First-principles data

Within phonons at Γ and the response to a field (r2SCAN+rVV10), Tl4Si2Te5Se (space group P-1) is found to have a zero-frequency dielectric constant ε(0) given to AMSET of 23.1 and an effective phonon energy for polar optical scattering of 11 meV.
chalcopyrite AgInTe2 (temperature: 600, bands: hse06, carriers: holes, doping: 19) was studied in phonons at Γ and the response to a field (r2SCAN), where its zero-frequency dielectric constant ε(0) given to AMSET equals 12.3 and its effective phonon energy for polar optical scattering equals 19 meV.
AgAuAs2Te2 (space group P-1) was studied in phonons at Γ and the response to a field (r2SCAN+rVV10), where its zero-frequency dielectric constant ε(0) given to AMSET equals 33.4 and its effective phonon energy for polar optical scattering equals 13 meV.
Within phonons at Γ and the response to a field (r2SCAN+rVV10), BaHfS3 (space group Pnma) (temperature: 600, bands: hse06, carriers: electrons, doping: 19) is found to have a zero-frequency dielectric constant ε(0) given to AMSET of 44.4 and an effective phonon energy for polar optical scattering of 34 meV.
Lu2Y2C3 (space group I2_13) (temperature: 600, bands: hse06, carriers: holes, doping: 19) was studied in phonons at Γ and the response to a field (r2SCAN), where its zero-frequency dielectric constant ε(0) given to AMSET equals 61.3 and its effective phonon energy for polar optical scattering equals 40 meV.
Within phonons at Γ and the response to a field (r2SCAN), Te8S (space group C2) (temperature: 600, bands: hse06, carriers: holes, doping: 19) is found to have a zero-frequency dielectric constant ε(0) given to AMSET of 28.1 and an effective phonon energy for polar optical scattering of 9 meV.
Cu2CdSiTeSe3 (space group Cm) was studied in phonons at Γ and the response to a field (r2SCAN), where its zero-frequency dielectric constant ε(0) given to AMSET equals 11.7 and its effective phonon energy for polar optical scattering equals 22 meV.
Within phonons at Γ and the response to a field (r2SCAN+rVV10), Zn2AuInSn2Te8 (space group P-4) (temperature: 600, bands: hse06, carriers: electrons, doping: 19) is found to have a zero-frequency dielectric constant ε(0) given to AMSET of 14.0 and an effective phonon energy for polar optical scattering of 17 meV.
NaCu3TiSe4 (space group Cm) was studied in phonons at Γ and the response to a field (r2SCAN), where its zero-frequency dielectric constant ε(0) given to AMSET equals 10.2 and its effective phonon energy for polar optical scattering equals 19 meV.
CuAsTeSe (space group P2_1/c) (temperature: 600, bands: hse06, carriers: holes, doping: 19) was studied in phonons at Γ and the response to a field (r2SCAN), where its zero-frequency dielectric constant ε(0) given to AMSET equals 14.5 and its effective phonon energy for polar optical scattering equals 18 meV.
Within phonons at Γ and the response to a field (r2SCAN+rVV10), In3AsS3 (space group Cm) is found to have a zero-frequency dielectric constant ε(0) given to AMSET of 13.2 and an effective phonon energy for polar optical scattering of 18 meV.
GeSiSe3 (space group C2/m) was studied in phonons at Γ and the response to a field (r2SCAN+rVV10), where its zero-frequency dielectric constant ε(0) given to AMSET equals 10.2 and its effective phonon energy for polar optical scattering equals 28 meV.
Within phonons at Γ and the response to a field (r2SCAN+rVV10), BaSe2 (space group C2/c) (temperature: 600, bands: hse06, carriers: electrons, doping: 19) is found to have a zero-frequency dielectric constant ε(0) given to AMSET of 10.8 and an effective phonon energy for polar optical scattering of 16 meV.
Within phonons at Γ and the response to a field (r2SCAN+rVV10), Sn4TeSe3 (space group Pm) (temperature: 900, bands: hse06, carriers: electrons, doping: 19) is found to have a zero-frequency dielectric constant ε(0) given to AMSET of 33.3 and an effective phonon energy for polar optical scattering of 19 meV.
OsW2Te4 (space group P-1) (temperature: 600, bands: hse06, carriers: electrons, doping: 19) was studied in phonons at Γ and the response to a field (r2SCAN+rVV10), where its zero-frequency dielectric constant ε(0) given to AMSET equals 17.0 and its effective phonon energy for polar optical scattering equals 20 meV.
Ag2InAlO4 (space group P-3m1) was studied in phonons at Γ and the response to a field (r2SCAN), where its zero-frequency dielectric constant ε(0) given to AMSET equals 9.8 and its effective phonon energy for polar optical scattering equals 63 meV.
Within phonons at Γ and the response to a field (r2SCAN), orthorhombic BeSiN2 (space group Pna21) (temperature: 300, bands: hse06, carriers: holes, doping: 19) is found to have a zero-frequency dielectric constant ε(0) given to AMSET of 8.4 and an effective phonon energy for polar optical scattering of 123 meV.
Within phonons at Γ and the response to a field (r2SCAN), PdBr2 (space group P2_1/c) is found to have a zero-frequency dielectric constant ε(0) given to AMSET of 8.7 and an effective phonon energy for polar optical scattering of 11 meV.
Within phonons at Γ and the response to a field (r2SCAN), Cu2HgSiTe4 (space group Pmn2_1) is found to have a zero-frequency dielectric constant ε(0) given to AMSET of 15.5 and an effective phonon energy for polar optical scattering of 11 meV.
GaSbTe (space group Pnma) (temperature: 900, bands: hse06, carriers: holes, doping: 19) was studied in phonons at Γ and the response to a field (r2SCAN), where its zero-frequency dielectric constant ε(0) given to AMSET equals 10.8 and its effective phonon energy for polar optical scattering equals 21 meV.
MgNb4O10 (space group P1) was studied in phonons at Γ and the response to a field (r2SCAN), where its zero-frequency dielectric constant ε(0) given to AMSET equals 28.7 and its effective phonon energy for polar optical scattering equals 69 meV.
Cu5Sc3Se7 (space group P3) (temperature: 300, bands: hse06, carriers: electrons, doping: 19) was studied in phonons at Γ and the response to a field (r2SCAN+rVV10), where its zero-frequency dielectric constant ε(0) given to AMSET equals 21.2 and its effective phonon energy for polar optical scattering equals 29 meV.
Within phonons at Γ and the response to a field (r2SCAN), Se2S (space group P2/c) (temperature: 900, bands: hse06, carriers: electrons, doping: 19) is found to have a zero-frequency dielectric constant ε(0) given to AMSET of 6.5 and an effective phonon energy for polar optical scattering of 12 meV.
Within phonons at Γ and the response to a field (r2SCAN+rVV10), AgCuBeSnTe4 (space group I-4) (temperature: 600, bands: hse06, carriers: electrons, doping: 19) is found to have a zero-frequency dielectric constant ε(0) given to AMSET of 14.7 and an effective phonon energy for polar optical scattering of 21 meV.
Ge2SbTe2 (space group R3m) (temperature: 300, bands: hse06, carriers: electrons, doping: 19) was studied in phonons at Γ and the response to a field (r2SCAN+rVV10), where its zero-frequency dielectric constant ε(0) given to AMSET equals 76.9 and its effective phonon energy for polar optical scattering equals 17 meV.
Within phonons at Γ and the response to a field (r2SCAN+rVV10), CdTe2 (space group Pa-3) (temperature: 600, carriers: holes, doping: 19) is found to have a zero-frequency dielectric constant ε(0) given to AMSET of 21.0 and an effective phonon energy for polar optical scattering of 14 meV.
Cu2HgTiTe4 (space group P-42m) (temperature: 900, bands: hse06, carriers: electrons, doping: 19) was studied in phonons at Γ and the response to a field (r2SCAN), where its zero-frequency dielectric constant ε(0) given to AMSET equals 10.7 and its effective phonon energy for polar optical scattering equals 11 meV.
Si19C4 (space group P-43n) (temperature: 900, bands: hse06, carriers: holes, doping: 19) was studied in phonons at Γ and the response to a field (r2SCAN), where its zero-frequency dielectric constant ε(0) given to AMSET equals 10.6 and its effective phonon energy for polar optical scattering equals 80 meV.
Within phonons at Γ and the response to a field (r2SCAN), Li3Sr2NbP4 (space group P-3m1) (temperature: 900, bands: hse06, carriers: holes, doping: 19) is found to have a zero-frequency dielectric constant ε(0) given to AMSET of 15.4 and an effective phonon energy for polar optical scattering of 30 meV.
Within phonons at Γ and the response to a field (r2SCAN+rVV10), CuGa3As2Te2 (space group P-4m2) is found to have a zero-frequency dielectric constant ε(0) given to AMSET of 14.0 and an effective phonon energy for polar optical scattering of 30 meV.
PbZnTe2 (space group R3m) (temperature: 600, bands: hse06, carriers: holes, doping: 19) was studied in phonons at Γ and the response to a field (r2SCAN+rVV10), where its zero-frequency dielectric constant ε(0) given to AMSET equals 17.2 and its effective phonon energy for polar optical scattering equals 13 meV.
GaSbO4 (space group I4_1md) (temperature: 300, bands: hse06, carriers: electrons, doping: 19) was studied in phonons at Γ and the response to a field (r2SCAN), where its zero-frequency dielectric constant ε(0) given to AMSET equals 11.9 and its effective phonon energy for polar optical scattering equals 72 meV.